DFT results

Calculations on SrFeN₂ (Cmce) ((100) plane strained biaxially by +2.25%) with DFT-LDA yield a N(E) within ~0.4 eV of E_F of 0.625 states/eV per atom. With r²SCAN+rVV10, we obtain for MoTaSeTe3 (P3m1) a N(E) within ~0.4 eV of E_F of 0.304 states/eV per atom, a degree of spin polarisation around E_F of -13.29 % and a highest spin moment of any atom of 0.521 μB. Calculations on TiRh4Zn2Ge (I4mm) with HSE06 hybrid DFT yield a N(E) within ~0.4 eV of E_F of 0.212 states/eV per atom. Calculations on HfZrTi₂Cu₄Si₈ (I4mm) (under +4.5% shear between [110] and [001]) with r2SCAN meta-GGA yield a N(E) within ~0.4 eV of E_F of 0.388 states/eV per atom, an elastic strain energy of 10.81 meV per atom and a stress in shear of 5.333 GPa. Calculations on Ta6W5Nb (Immm) (-0.5% biaxial strain in the (001) plane) with N12 yield a N(E) within ~0.4 eV of E_F of 0.886 states/eV per atom. With r2SCAN meta-GGA, we obtain for Ti4Ir2Co4NiPtAl4 (I-42m) (+2% uniaxial strain along [001]) a N(E) within ~0.4 eV of E_F of 0.335 states/eV per atom, a degree of spin polarisation around E_F of 70.61 %, a highest spin moment of any atom of 1.461 μB, an elastic strain energy of 2.836 meV per atom and a uniaxial stress (tension positive) of 3.513 GPa. With r2SCAN meta-GGA, we obtain for NbCo₆Ni₅ (Cmmm) a N(E) within ~0.4 eV of E_F of 1.116 states/eV per atom, a degree of spin polarisation around E_F of -57.08 % and a highest spin moment of any atom of 1.883 μB. With vdW-DF2, we obtain for Sn₅Hg₂Se₃Te₄ (Imm2) a N(E) within ~0.4 eV of E_F of 0.367 states/eV per atom. Calculations on TiIrGe (Pnma) with DFT-LDA yield a N(E) within ~0.4 eV of E_F of 0.672 states/eV per atom. With r2SCAN meta-GGA, we obtain for Ga₇P₂N₂Sb₃ (R3m) a N(E) within ~0.4 eV of E_F of 0.106 states/eV per atom. With r²SCAN+D3(BJ), we obtain for VMo₃S₇Se (Cm) a N(E) within ~0.4 eV of E_F of 0.285 states/eV per atom. Calculations on PuGe₃ (P4/mmm) with r²SCAN-L yield a N(E) within ~0.4 eV of E_F of 1.027 states/eV per atom and a highest spin moment of any atom of 4.911 μB. With DFT (PBEsol), we obtain for Nb₆CrOsRu₄ (Immm) a N(E) within ~0.4 eV of E_F of 0.943 states/eV per atom. With HISS, we obtain for Hf₉Co₁₁ (I4/m) (remark: doubtful: the run may have ended in a false, metastable or unconverged electronic or spin state) a N(E) within ~0.4 eV of E_F of 0.284 states/eV per atom. Calculations on HfTi₂PdNi₃P₄ (Pm) with r2SCAN meta-GGA yield a N(E) within ~0.4 eV of E_F of 0.338 states/eV per atom. Calculations on Hf₂STe₃ (C2/m) with rev-vdW-DF2 yield a N(E) within ~0.4 eV of E_F of 0.245 states/eV per atom. Calculations on Ga₇N₂As₃Sb₂ (R3m) with r2SCAN meta-GGA yield a N(E) within ~0.4 eV of E_F of 0.122 states/eV per atom. Calculations on AgAuIn₄ (Amm2) with DFT (PBEsol) yield a N(E) within ~0.4 eV of E_F of 0.332 states/eV per atom. With rev-vdW-DF2, we obtain for Ti₃PtS₈ (P3̄m1) a N(E) within ~0.4 eV of E_F of 0.255 states/eV per atom. Calculations on Cu₂ZnSnS₄ (Ama2) with LDA (VWN) yield a N(E) within ~0.4 eV of E_F of 0.297 states/eV per atom. Calculations on Sb₇GaP₂As₆ (Pmm2) with r2SCAN meta-GGA yield a N(E) within ~0.4 eV of E_F of 0.363 states/eV per atom. Calculations on V₆ON₅ (I4/mmm) with HSE06 hybrid DFT yield a N(E) within ~0.4 eV of E_F of 0.450 states/eV per atom. Calculations on ScBi₃Ru₂O₉ (C2/m) with HSE06 hybrid DFT yield a N(E) within ~0.4 eV of E_F of 0.092 states/eV per atom, a degree of spin polarisation around E_F of -69.66 % and a highest spin moment of any atom of 0.712 μB. Calculations on Y₅Te₇ (C2/m) with GAM yield a N(E) within ~0.4 eV of E_F of 0.310 states/eV per atom.